Computed values

Q: What does LDA give for a (100)-oriented Pt₂GeSi surface [Pmn2₁] (7.2-Å-thick slab)?
A: The work function is 5.1 eV.

Task: estimate the PBE result for a (100) film of TiIrO4 (about 10 Å thick ({110} on the underlying tetragonal axes), with Se for the outermost O).
Answer: work function 5.8 eV

Task: estimate the r2SCAN+SOC result for a (112̄0)-oriented SiGe surface [P3m1] (slab thickness 6.0 Å, H-passivated) (remark: doubtful: it includes the strain energy of another functional's geometry).
Answer: surface energy relative to the bulk and H2 molecules 0.223 J/m²

Q: What does SevenNet-l3i5 (machine-learned potential) give for the (110) surface of LiMg2Pt [Fm-3m] (6.8 Å film)?
A: The surface energy is 0.6 J/m2.

Q: What does LDA give for a (110)-oriented Cr₂Nb₂CN surface [P4mm] (6.4-Å-thick slab) (remark: doubtful)?
A: The density of states within about 0.2 eV of the Fermi level is 0.650 states/eV per atom.

Task: estimate the HSE06@PBE result for SnSi₂Ge₃ [Cm].
Answer: theoretical widest gap near the Fermi level 0.797 eV and theoretical gap between filled and empty levels 0.797 eV

Q: What does PBE+D3(BJ) give for Zr₃HfP₄I₄ [P3m1]?
A: The density is 5.706 g/cm³, the mean distance to the nearest neighbour is 2.683 Å, the lattice constant a is 7.641 Å, the lattice constant c is 6.237 Å, the mean distance from Zr to its 3 nearest neighbours is 2.530 Å and the mean distance from Hf to its 3 nearest neighbours is 2.517 Å.

Task: estimate the PBE result for a Nᵢ× center in NbTaN [P4/nmm] (pure-element reservoirs, 24-atom supercell).
Answer: formation energy -2.0 eV

Task: estimate the PET-MAD-S 1.6 (machine-learned potential) result for a (112̄0)-oriented Cd₃SSe₂ surface [P3̄m1] (5.9-Å-thick slab).
Answer: surface energy 0.8 J/m2

Task: estimate the PBE result for a (112̄0)-oriented ZnCdO₂ surface [P3m1] (6.9-Å-thick slab).
Answer: theoretical smallest direct gap 0.929 eV

Task: estimate the PBE+D3(BJ) result for InGaS2 [R3m].
Answer: bulk modulus 32 GPa

Task: estimate the PBEsol result for the (11-20) surface of NaBeAs [P63/mmc] (3.8 Å film).
Answer: ionization energy 4.3 eV

Q: What does HSEsol give for a (110)-oriented LaNaO₂ surface [I4₁/amd] (8.5-Å-thick slab)?
A: The electron affinity is 1.5 eV.

Task: estimate the PBEsol result for a Si_Sn center in chalcopyrite SnBeAs₂ [I4̄2d] (1-in-8 replacement).
Answer: substitution energy 0.0 eV

Q: What does PBEsol give for ReWO₆ [P4/mmm]?
A: The density of states within about 0.4 eV of the Fermi level is 0.168 states/eV per atom.

Task: estimate the PBEsol result for a Vac_Ta× center (site 1 of 2) in TaC [P6₃mc] (C-rich environment, 32 atoms per supercell).
Answer: formation energy 4.4 eV

Q: What does r2SCAN give for a Fᵢ× center in cotunnite-type CaH₂ (Ca-rich environment, 24 atoms per supercell)?
A: The formation energy is -3.4 eV.

Task: estimate the PBEsol result for an As_Ge× center (site 1 of 2) in a sheet of GeAsSe (24 atoms per supercell).
Answer: height between the outermost atoms 3.495 Å, mean outward shift of the defect site's first shell of neighbours 0.080 Å and largest shift of a host atom 0.152 Å

Q: What does r2SCAN+SOC give for a (100)-oriented Al₄CuRu surface [P4/nmm] (10.3-Å-thick slab) (remark: doubtful: it includes the strain energy of another functional's geometry)?
A: The surface energy is 1.5 J/m2.

Q: What does PBEsol give for S substituting for Sb in In3P2Sb [P3m1] (1 in 4) (remark: doubtful)?
A: The substitution energy is -0.7 eV.

Task: estimate the PBE result for a (112̄0)-oriented AlIn₄P₂As₃ surface [R3m] (4.2-Å-thick slab).
Answer: mean distance to the nearest neighbour 2.506 Å, distance between the film's outermost nuclei 2.890 Å and shortest distance between two atoms 2.311 Å

Task: estimate the r2SCAN+rVV10 result for GeBiSbTe₄ [R3m] (remark: doubtful: it includes the strain energy of another functional's geometry).
Answer: formation energy -0.1 eV/atom

Task: estimate the PBE result for Al₂InScO₆ [Imm2].
Answer: volume 10 Å³/atom

Q: What does PBEsol give for a Vac_In× center (next to 1 As and 3 Sb) in GaIn₄As₂Sb₃ [Cm] (30 atoms per supercell) (remark: doubtful: the moment doesn't fit the electron count, so bands are partly filled on this k-mesh)?
A: The net spin moment of the cell is 0.552 μB and the largest spin moment on one atom is 0.059 μB.

Task: estimate the HSE06 result for a (10-10) film of AlAs (about 14 Å thick).
Answer: theoretical smallest direct gap 2.324 eV

Task: estimate the PBE result for a Vac_C× center in Si₄GeC₃ [P4̄3m] (pure-element reservoirs, 32-atom supercell) (remark: doubtful: it includes the strain energy of another functional's geometry).
Answer: formation energy -1.0 eV

Task: estimate the PET-OMAD-S (machine-learned potential) result for BaLi₄N₂ [I4₁/amd].
Answer: bulk modulus 51 GPa

Q: What does PBE+D3(BJ) give for BiSbSe₂Te [R3m]?
A: The mean electron effective mass is 0.12 m_e.

Q: What does MACE-MPA-0 (machine-learned potential) give for PbSnNb₆ [Pm3̄]?
A: The volume is 19 Å³/atom.

Task: estimate the HSE06@PBE result for a (001)-oriented rock-salt AgCl surface [Fm3̄m] (14.0-Å-thick slab).
Answer: ionization energy 6.7 eV
In experiments on AgCl (Fm-3m), the ionisation energy is 6 eV (photoemission threshold).

Q: What does PBEsol give for a (112̄0)-oriented Ni₃Cr surface [P6̄m2] (3.7-Å-thick slab)?
A: The mean distance to the nearest neighbour is 2.271 Å, the distance between the film's outermost nuclei is 2.305 Å and the shortest distance between two atoms is 2.019 Å.

Task: estimate the PBEsol result for Fe substituting for Al in AlB2 [P6/mmm] (1 in 8).
Answer: substitution energy -0.2 eV